DFT (PBEsol) run on YNi4Si6 (I-42m), on the lattice of YRu4Si6 finished: density of states within about 0.4 eV of the Fermi level = 0.478 states/eV per atom